Computed values

compound & symmetry & case & theory & remark & work function [eV] \\
\hline
ZrCuSiAs & P4/nmm & (100) surface, 3.6 Å film & DFT (r2SCAN) & - & 4.8 \\
Pb$_{2}$CdHg$_{2}$Ni & R$\bar{3}$m & (11$\bar{2}$0) facet, slab thickness = 9.3 Å & DFT (PBEsol) & - & 4.1 \\
TiSiGe & P2/c & (001) surface, 9.0 Å film & DFT (PBEsol) & - & 4.7 \\
RuMo & P$\bar{6}$m2 & (11$\bar{2}$0) facet, slab thickness = 8.2 Å & DFT (PBEsol) & - & 4.2 \\
FeNi & - & (110) thin film, ~9 Å thick ({100} of the parent cubic lattice), outermost Fe replaced by Ru & DFT (PBE) & - & 4.9 \\
FeSi-type RuSi & P213 & (001) surface, 7.1 Å film & PBE0 & - & 4.8 \\
hexagonal Laves phase Al$_{2}$Hf & - & (10$\bar{1}$0) facet, slab thickness = 4.5 Å & DFT (PBEsol) & - & 3.9 \\
Al$_{3}$Ru$_{2}$ & - & (001) thin film, ~7 Å thick & DFT (PBE) & - & 3.3 \\
NbTiC$_{2}$ & R$\bar{3}$m & (11$\bar{2}$0) facet, slab thickness = 6.2 Å & DFT (r2SCAN) & - & 3.8 \\
Al$_{4}$Co$_{3}$ & C2/m & (001) facet, slab thickness = 13.5 Å & DFT (PBEsol) & - & 4.3 \\
Ni2PAs & P-6m2 & (11-20) surface, 5.2 Å film & DFT (r2SCAN) & - & 5.0 \\
AgCo & - & (11$\bar{2}$0) thin film, ~8 Å thick & DFT (PBEsol) & - & 4.3 \\
Al$_{2}$CuCo & Pmn2$_{1}$ & (100) facet, slab thickness = 6.2 Å & DFT (PBEsol) & - & 4.8 \\
L11 PtCo & R$\bar{3}$m & (11$\bar{2}$0) facet, slab thickness = 5.3 Å & DFT (PBEsol) & - & 5.0 \\
Fe$_{2}$TeSe & R$\bar{3}$m & (11$\bar{2}$0) facet, slab thickness = 3.6 Å & RPBE & doubtful & 4.1 \\
AuCu3-type Pd$_{3}$Lu & - & (111) facet, slab thickness = 6.9 Å & rev-vdW-DF2 & - & 4.4 \\